When the initial uptake of MoCl5 after the inhibitor 3-hexyne (100 Pa; a layer with a one-molecule gap in each cell wherever it stays) on bare molybdenum(110) versus amorphous SiO2, OH coverage 4.1 nm⁻² (precursor pressure of 10 Pa) is calculated with transition-state theory on rev-vdW-DF2//r²SCAN+rVV10 (no better than guessing on published processes) (remark: this method missed its lab check on sticking probabilities; first steps on ideal surfaces, not a film's selectivity; one patch of a glass that a learned potential made; the slab has a lower form; this approach missed its lab check on selectivity; uptake on Mo(110) may be too high; uptake on SiO2 may be too low), the log10 of the uptake rate on Mo(110) over that on SiO2 (250 °C) is 2.0, the log10 of the uptake rate on Mo(110) over that on SiO2 (400 °C) is 2.5 and the log10 of the uptake rate on Mo(110) over that on SiO2 (550 °C) is 2.8.